AlB3Sb4 (space group C2/m) by PBE+D3(BJ) → ΔEf 0.42 eV/atom